Within DD-r2SCAN, O-site S next to Hf-site W in monoclinic hafnium dioxide [No. 14] (most favourable atomic arrangement for each defect charge) (remark: the supercell may bias an open shell's anisotropy; not checked against measurements) is found to have a ∂E^f/∂ε_biax, (001) plane, tensile ε > 0, q = +1, EF = VBM of -99 meV/% and a linear coefficient of E_f(ε) for uniaxial stress in the [100] direction, ε > 0 in tension, charge state +1, εF at the VBM of 12 meV/%.
Within DD-r2SCAN, Al-site vanadium in α-aluminium oxide (most favourable atomic arrangement for each defect charge) (remark: the supercell may bias an open shell's anisotropy; not checked against measurements) is found to have a ∂E^f/∂ε_biax, (001) plane, tensile ε > 0, q = +1, EF = VBM of 6 meV/%, a strain derivative of the defect formation energy for uniaxial stress along [100] (tensile strain positive), charge state +1, EF at the VBM, minimum over defect orientations of -12 meV/% and a maximum strain derivative of the defect formation energy over orientations, uniaxial tension along [100], charge state +1, Fermi level at the VBM of 21 meV/%.